First-principles data

platinum(III) oxide (Pt2O3) [P2/m, no. 10] | r2SCAN | ΔH_f: -0.52 eV/atom
Na2Mn(SeO4)2·2H2O [P21/c, no. 14] | r²SCAN+U | ΔH_f: -1.36 eV/atom